Computed values

With rVV10, we obtain for a (0001)-oriented rhombohedral MgSnP surface [R$\bar{3}$m, no. 166] (9.1 Å thick film) (remark: doubtful: it includes the strain energy of another functional's geometry) a specific surface energy of 0.39 J/m^2. Calculations on tetragonal MnAu$_5$In [P4/mmm, no. 123] with DFT-HSE06 yield an electronic density of states near the Fermi level (within about 0.4 eV) of 0.306 states/eV per atom, an electron spin polarization in an energy window around E$_F$ of -7.54 % and a maximum local spin moment of 4.600 Bohr magnetons. Calculations on substitutional platinum on the ruthenium site (next to 4 Co, 4 Cu and 4 Ru) in orthorhombic Ru$_3$Co$_2$NiCu$_2$ [C222, no. 21] (1 of 12 replaced) with DFT-PBEsol (remark: doubtful) yield a length of lattice vector a of 5.089 angstrom, a unit cell dimension b of 7.292 angstrom, a lattice constant c of 5.095 angstrom, a mean distance between the dopant and its 12 nearest neighbours of 2.584 angstrom and a relative change in volume per atom of 0.473 %. Calculations on Ge substituting for Si in Fe2Al3Si [Fd-3m] (1 in 4) with DFT-PBEsol yield an energy of substitution of 0.97 eV.